hydrogen transfer from adsorbed CHOH to the N-terminated ε-TaN(10-11) surface to form adsorbed COH by rev-vdW-DF2 (remark: this method missed its lab check) => barrier height from the adsorbed reactant to the transition state 0.71 eV
AuTe2I (Pmma, no. 51), relaxed using the r2SCAN functional, b the shortest axis and a the longest by LAK + Boltzmann transport with a constant mean free path (remark: the same calculation in r2SCAN missed its lab check; without dispersion, so weakly bound layers or chains may lie too far apart; its Fermi surface is small, so slight doping could change this greatly; so anisotropic that a polycrystal's value can lie far from the mean) => ordinary RH (B ∥ a, B → 0, 295 K) 122 ×10⁻¹⁰ m³/C, weak-field ordinary Hall coefficient at 295 K with the magnetic field along the b axis -613 ×10⁻¹⁰ m³/C, 295 K low-field ordinary Hall coefficient (B along c, electrons negative, holes positive) -119 ×10⁻¹⁰ m³/C, directional mean of the ordinary Hall coefficient for ωcτ ≪ 1 at 295 K (RH < 0 for electrons) -203 ×10⁻¹⁰ m³/C